amorphous Al$_2$O$_3$ with 7.2×10¹⁴ OH/cm², reaction triazole → C2H2N3* + H* (by N-H scission; triazole = 1,2,4-triazole), 1.11 nm² cell by r2SCAN+rVV10 (remark: one patch of a glass that a learned potential made; other bonds change too; the slab has a lower form) -> newly formed H-O bond length in the product 0.98 angstrom, newly formed N-Al bond length in the product 1.92 angstrom
amorphous SiO$_2$ with 4.1×10¹⁴ OH/cm², reaction HexSH → C6H13S* + H* (by S-H scission, opening one of the surface's Si-O bonds; HexSH = hexanethiol), 1.45 nm² cell by r2SCAN+rVV10 (remark: one patch of a glass that a learned potential made; the slab has a lower form) -> newly formed H-O bond length in the product 0.98 angstrom, newly formed S-Si bond length in the product 2.12 angstrom
amorphous WO3 with 4.1 OH per nm² (a model of tungsten's native oxide), carrying the product of O-H* + MoO2Cl2 → O-MoO2Cl* + HCl, reaction MoO2Cl* + H2 → MoHOCl(OH)*, 1.46 nm² cell by r2SCAN+rVV10 (remark: one patch of a glass that a learned potential made; the precursor's own reaction is doubtful) -> newly formed H-O bond length in the product 0.97 angstrom, newly formed Mo-H bond length in the product 1.68 angstrom
Cu2O(100) with 5.6 bridging OH per nm² (a model of copper's native oxide), reaction Ru(dmpd)2 → C14H21Ru* + H* (by C-H scission; Ru(dmpd)2 = bis(2,4-dimethylpentadienyl)ruthenium), 1.43 nm² cell by r2SCAN+rVV10 -> newly formed H-O bond length in the product 1.02 angstrom, newly formed C-Cu bond length in the product 1.87 angstrom